Simulation summary

Q: What does CCSD(T)//ωB97X-D3(BJ) give for dissociative ionization of gaseous SbF2Br into SbFBr + F⁺ + 2 e⁻ by electron impact (remark: not checked against measurements)?
A: The thermochemical reaction threshold ΔE(0 K) is 22.14 eV.

Q: What does CCSD(T)//ωB97X-D3(BJ) give for dissociative ionization of gaseous Pt(CO)2 by electron impact to give Pt(CO) + CO⁺ + 2 e⁻ (remark: not checked against measurements)?
A: The thermochemical reaction threshold ΔE(0 K) is 15.98 eV.

Task: estimate the ωB97M-V//ωB97X-D3(BJ) result for dissociative ionization of gaseous CH2SiH3 by electron impact to give SiH3 + CH2⁺ + 2 e⁻ (parent molecule: silylmethyl radical) (remark: not checked against measurements).
Answer: thermochemical reaction threshold ΔE(0 K) 14.49 eV

Task: estimate the ωB97M-V//ωB97X-D3(BJ) result for the gas-phase dissociative ionization e⁻ + Ir(acac)(cod) → Ir(acac) + cod⁺ + 2 e⁻ (acac: acetylacetonato, cod: 1,5-cyclooctadiene) (remark: not checked against measurements).
Answer: thermochemical reaction threshold ΔE(0 K) 13.57 eV

Task: estimate the PBE0-D3(BJ)//ωB97X-D3(BJ) result for the gas-phase dissociative electron attachment e⁻ + B(OMe) → B + OCH3⁻ (remark: not checked against measurements).
Answer: thermochemical reaction threshold ΔE(0 K) 4.73 eV

Q: What does PBE0-D3(BJ)//ωB97X-D3(BJ) give for the gas-phase dissociative electron attachment e⁻ + SiCl2(OMe) → SiCl(OMe) + Cl⁻ (remark: not checked against measurements)?
A: The thermochemical reaction threshold ΔE(0 K) is -0.67 eV.

Q: What does r2SCAN-D4//ωB97X-D3(BJ) give for the gas-phase dissociative ionization e⁻ + acnac → CH3NCCHC(O)CH3 + CH3⁺ + 2 e⁻ (parent molecule: the neutral radical of the 4-methylamino-3-penten-2-onato ligand) (remark: not checked against measurements)?
A: The thermochemical reaction threshold ΔE(0 K) is 11.67 eV.

Task: estimate the ωB97M-V//ωB97X-D3(BJ) result for the gas-phase dissociative electron attachment e⁻ + CuF(OH) → Cu(OH) + F⁻ (remark: not checked against measurements; the double hybrid and the other functionals disagree).
Answer: thermochemical reaction threshold ΔE(0 K) 0.53 eV

Q: What does r2SCAN-D4//ωB97X-D3(BJ) give for the gas-phase dissociative ionization e⁻ + Ru(EtCp)Me(CO)2 → Ru(EtCp)(CO)2⁺ (rearranged) + CH3 + 2 e⁻ (remark: not checked against measurements)?
A: The thermochemical reaction threshold ΔE(0 K) is 8.94 eV.

Q: What does B2GP-PLYP-D3(BJ)//ωB97X-D3(BJ) give for the gas-phase dissociative ionization e⁻ + Zr(OH) → Zr + OH⁺ + 2 e⁻ (remark: not checked against measurements; spin-contaminated; an atom's spin-orbit lowering may be too small)?
A: The thermochemical reaction threshold ΔE(0 K) is 18.09 eV.

Task: estimate the r2SCAN-D4//ωB97X-D3(BJ) result for the reaction YOBr(g) + e⁻ → YO⁻(g) + Br(g) (remark: not checked against measurements).
Answer: thermochemical reaction threshold ΔE(0 K) 3.09 eV

Task: estimate the r2SCAN-D4//ωB97X-D3(BJ) result for electron-impact dissociative attachment of CF2CFCF2 gas forming CF2CFCF and F⁻ (parent molecule: pentafluoroallyl radical) (remark: not checked against measurements).
Answer: thermochemical reaction threshold ΔE(0 K) 1.35 eV

Q: What does CCSD(T)//ωB97X-D3(BJ) give for the gas-phase dissociative ionization e⁻ + Mg(OH)(OEt) → Mg(OEt) + OH⁺ + 2 e⁻ (remark: not checked against measurements)?
A: The thermochemical reaction threshold ΔE(0 K) is 17.63 eV.

Task: estimate the ωB97M-V//ωB97X-D3(BJ) result for the gas-phase dissociative ionization e⁻ + AlMe2(OEt) → AlMe2 + OEt⁺ (rearranged) + 2 e⁻ (remark: not checked against measurements).
Answer: thermochemical reaction threshold ΔE(0 K) 11.30 eV

Task: estimate the CCSD(T)//ωB97X-D3(BJ) result for the gas-phase dissociative electron attachment e⁻ + SnH2(OMe2) → SnH(OMe2) + H⁻ (remark: not checked against measurements).
Answer: thermochemical reaction threshold ΔE(0 K) 2.04 eV

Q: What does r2SCAN-D4//ωB97X-D3(BJ) give for the gas-phase dissociative ionization e⁻ + AlCl2(OMe) → AlCl(OMe) + Cl⁺ + 2 e⁻ (remark: not checked against measurements)?
A: The thermochemical reaction threshold ΔE(0 K) is 17.97 eV.